Computed values

ordered NiGa0.5Al0.5 (Fm-3m) by MS-PBEl → density of states within about 0.2 eV of the Fermi level 0.421 states/eV per atom, mean Fermi velocity 7.223 10⁵ m/s
ZrSnSe3Te (P3m1) by LDA → density of states within about 0.2 eV of the Fermi level 0.231 states/eV per atom
MgLaAuGe2 (I-4m2) by PBEsol → volume 20.6 Å³/atom
MgNi3S4 (P-43m) by optB88-vdW+SOC → calculated band gap 0.00 eV